DFT results

HSE gives NaLi2As [P63/mmc, no. 194] a computed band gap of 1.84 eV.
r²SCAN predicts that LaPaIr2 [Pmmn, no. 59] has a formation energy of -0.92 eV/atom.
r²SCAN predicts that zirconium silicon sulfide (ZrSiS) [P4/nmm, no. 129] (face: (0 0 1)) has a mean surface energy of the equilibrium shape of 0.75 J/m², a share of the equilibrium shape on its main form of face of 63 %, a flatness of the equilibrium shape of 3.68, an elongation of the equilibrium shape of 1, a sphericity of the equilibrium shape of 0.71 and a formation energy of a 5 nm particle of -1.222 eV per atom.
PBE activation and segregation energies in a Korhonen-type stress, solute and void model predicts that Cu with 0.14% Zr, 120 nm grains and Σ5(310) boundaries has a log10 of the lifetime in hours of 6.39.
r²SCAN+rVV10 gives Ra2TeSe [R-3m] a formation energy of -2.11 eV/atom.
Our DFT code (r²SCAN) predicts that a crystal of silicon grown at 600 °C with gallium impurities at a density of 10^20.22 cm⁻³ has a log10 of the holes per cm³ of 20.22, an acceptor level of 0.0398 eV, a log10 of the compensating charge per cm³ of 12.45 and a supersaturation of 0.311 eV.
Our DFT code (PBE-D3) gives SiMe(CF3)(NMe2)2, 100 °C a saddle energy on oxide of 0.10 eV, a reaction energy on oxide of -0.65 eV and a log10 of the selectivity for oxide of 8.01.
r²SCAN+rVV10 predicts that Ca3La8N9H2 [P-1, no. 2] has a density of 5.76 g/cm³, an energy above competing phases of 4 meV/atom, a cohesive energy of 5.40 eV/atom and a states at Fermi level of 0.17 per eV per atom.
r²SCAN gives Li3MgAlTe2S2 [Pnma, no. 62] a formation energy of -1.21 eV/atom.
VASP (PBE, k-mesh) gives NV (charge state −1, cap = 2 × Ge, back = C) in zinc-blende SiC with strain components (−2%, −2%, −0.5%) a zero-phonon line of 0.9641 eV, a radiative lifetime of 110 ns and a Stark dipole along z of 1.30 D.
r²SCAN predicts that LaAsS [Pnma, no. 62] has a volume of 24.1 Å³/atom.
r²SCAN gives RbTaWO6 [Imma, no. 74] a volume of 15.4 Å³/atom.